Simulation summary

bare Mo(110), surface Mo atom (bonded to 10 Mo, and to N of the adsorbate; level with the adsorbate-free surface's top heavy atom) beside reacted trisilylamine (split into H7NSi3 (on Mo) and 2 × H (on Mo)), coverage 0.89 per nm² / RPBE ΔSCF on r²SCAN+rVV10 geometries (remark: its lab check passed, but had no case like this; other products may be lower) / core-level Mo 3d5/2 binding energy (from the Fermi level, calibrated to one measured line) 227.78 eV / core-level Mo 3d5/2 binding-energy shift (relative to the substrate's own line) -0.12 eV